| Formula | Symmetry | Functional | DOS near EF (about ±0.2 eV) [states/eV per atom] | Spin polarization ratio near the Fermi energy [%] | Largest local magnetic moment (spin contribution) [μB] |
|---|---|---|---|---|---|
| CrIr3 | P63/mmc | DFT (r2SCAN) | 0.662 | 37.91 | 1.976 |